Simulation summary

Ba5AlIr2O11 (Pnma, #62) / r2SCAN / mean field temperature: 45 K / Curie Weiss temperature: -44 K / magnon bandwidth: 24 meV / fastest magnon speed: 21 km/s
LiBaNdS3 (Pnma, #62) / HSE06 (remark: 4f levels left out) / computed least direct gap: 2.70 eV
NH4V(HPO3)2 (Cmc2_1, #36) / r²SCAN+U+rVV10 / field gradient Vzz (N): 0.72 ×10²¹ V/m² / field gradient's asymmetry (N): 0.92 / quadrupole coupling size (N): 0.356 MHz / highest NQR line (N): 0.349 MHz / field gradient Vzz (V): -7.24 ×10²¹ V/m² / field gradient's asymmetry (V): 0.62
Pd3VS4 (P-43m, #215) / r2SCAN / wavelength (dip in reflectance): 490 nm / reflectance (dip in reflectance): 26 %